DFT results

LAK on r2SCAN geometries gives an O atom (bonded to 1 In, 1 Ga and 1 Zn; 3.06 Å from the defect) at an O vacancy (charge 0; the missing O was bonded to 2 In, 1 Ga and 1 Zn; nearest metals In at 1.9 Å, Ga at 2.2 Å, Zn at 2.4 Å, In at 2.8 Å and Ga at 3.5 Å) in amorphous phase of In-Ga-Zn-O with 2:3:1 cation stoichiometry (remark: such values missed their lab check; a learned potential made the glass) an electric quadrupole coupling constant C_Q of the O-17 nucleus of 4.12 MHz. harmonic transition-state theory on r2SCAN+rVV10//rev-vdW-DF2 gives the reaction Mo((CH3)3CN)2(N(CH3)2)2* → Mo((CH3)3CN)(N(CH3)2)2* + (CH3)3CN* on Mo(110) precovered with 14.3 Al per nm² (surface cell area 1.75 nm²) (remark: the same calculation in rev-vdW-DF2 missed its lab check on clean surfaces' barriers; the saddle has no imaginary mode on a rigid slab; may be too fast, as any rise to the separated fragments isn't counted) a decadic logarithm of the forward rate coefficient in s⁻¹ at 200 °C of 7.1, a decadic logarithm of the forward rate coefficient in s⁻¹ at 300 °C of 8.0, a decadic logarithm of the forward rate coefficient in s⁻¹ at 400 °C of 8.6 and a log10 of the probability of reaction per surface impingement from the gas at 300 °C of 0.0. LAK on r2SCAN geometries predicts that a Zn atom (bonded to 4 O; 3.11 Å from the defect) at an O vacancy (charge +2; the missing O was bonded to 1 Ga and 3 Zn; nearest metals Ga at 1.8 Å, Zn at 2.2 Å, Zn at 2.3 Å, Zn at 2.3 Å and Zn at 3.1 Å) in amorphous oxide of Ga and Zn in the atomic ratio 1:2 (remark: such values missed their lab check; a learned potential made the glass) has a ⁶⁷Zn quadrupolar coupling constant C_Q of 17.4 MHz. optB88-vdW//rev-vdW-DF2 gives the reaction Pt(CH2CHCH2)2* → Pt(CH2CHCH2)* + CH2CHCH2* on Si-terminated PtSi(011) (axes b < a < c) precovered with 17.7 Pt per nm² (1.58 nm² cell) (remark: the same calculation in rev-vdW-DF2 missed its lab check on clean surfaces' barriers; the surface itself rearranges; it binds differently on the clean surface) a TS energy shift, covered minus clean surface, gas-referenced of 0.22 eV. DFT-PBEsol gives Fe on Nb's site at the 1/2⟨111⟩ edge dislocation in Nb (space group Im-3m) (Burgers vector 1/2⟨111⟩, line along ⟨112⟩, glide plane (110), one defect per 8.0 Å of line) a Fe nearest-neighbour distance at the dislocation core of 2.39 Å, a Loewdin partial charge of the iron atom at the dislocation core of 0.34 e, a distance from the dislocation core center to the most stable site of 0.9 Å and an excess Voronoi volume of the lowest-energy site, evaluated in the undecorated dislocation core of -3.1 %. harmonic transition-state theory on r2SCAN+rVV10//rev-vdW-DF2 gives the surface reaction MoBr4* + SiI3* → MoBr3* + SiBrI3* on an Mo/Si-terminated (110) slab of tetragonal MoSi2 (remark: the same calculation in rev-vdW-DF2 missed its lab check on barriers) a lg(kf/s⁻¹) at 200 °C, site-normalised, unit coverages of 0.1, a lg(kf/s⁻¹) at 300 °C, site-normalised, unit coverages of 2.5, a lg(kf/s⁻¹) at 400 °C, site-normalised, unit coverages of 4.2 and a log10(k_rev/s⁻¹) at 300 °C, per site at unit coverages of 13.1. rev-vdW-DF2 predicts that gaseous MoC4F6O4, the monomer of Mo2(O2CCF3)4 (from the P-1 structure with 1 formula unit per primitive unit cell) has a lowest harmonic frequency ω_min of 11 cm⁻¹. DD-PBE0 on HSE06 geometries predicts that C on N's site next to a vacancy of B in h-BN (space group P63/mmc) (at the measured lattice, charge -1, spin 1/2, about C1 symmetry, nucleus: B with 2 N at 1.40 to 1.45 Å and 1 C at 1.56 Å, 1.56 Å from the atom with the most spin) (remark: a lower, rearranged state exists) has a ¹¹B isotropic HFCC of -17.5 MHz, a dipolar hyperfine coupling T of ¹¹B (A∥ = a_iso + 2T) of 3.36 MHz, a ¹¹B nuclear quadrupole coupling eQV_zz/h of 4.01 MHz and a N↑ − N↓ in the atom's Voronoi cell of 0.070 electrons.